Simulation summary

Q: What does DFT (r2SCAN) give for trigonal niobium cobalt nickel silicide (Nb3CoNi2Si3) in P3m1 (biaxial ε∥ = +0.5%, (0001) plane) (remark: doubtful: the average over energy may be far from the value at the Fermi level itself, and can even change the other way)?
A: The density of states within about 0.2 eV of the Fermi level is 0.468 states/eV per atom.